Computed values

scandium trialuminide (Pm-3m), (2 1 1) surface plane, outer planes as cut: AlSc/Al2/AlSc/Al2 at depths of 0.0/0.8/1.7/2.5 Å; RPBE//rev-vdW-DF2 (remark: not checked against measurements); workfunction 3.78 eV
quartz (silica) (P3_221), point defect Cd_Si; HSE (remark: this charge state isn't settled); nearest-neighbour Cd–O distance, charge state +3 2.10 Å; Δr(Cd) from the lattice site, q = +3 2.23 Å; nearest-neighbour Cd–O distance, charge state +2 2.02 Å; Δr(Cd) from the lattice site, q = +2 2.10 Å; nearest-neighbour Cd–O distance, charge state +1 1.96 Å; Δr(Cd) from the lattice site, q = +1 1.09 Å
a free-standing (110) film of 8 cation layers cut from monoclinic (P21/c) ZrO2, with 5 H2O taken up on each face per 39 Å² cell; r2SCAN on r2SCAN+rVV10 geometries (remark: the same calculation in r2SCAN+rVV10 missed its lab check); surface energy (mean of both faces, relative to the crystal and free H2O at 0 K) -0.84 J m-2; mean H2O uptake energy per molecule, relative to the adsorbate-free film (negative if downhill) -1.122 eV
AlH2(CH2CHCH2)* → AlH(CH2CHCH2)* + H* on Al/Ir-terminated IrAl(110); rev-vdW-DF2; Al–H distance in the transition state, breaking bond 2.81 Å; magnitude of the imaginary frequency at the transition state in the rigid-slab approximation 408 cm^-1; net charge on the adsorbate at the saddle point (Bader partitioning) 0.90 e; ZPE correction to E_a,fwd -0.06 eV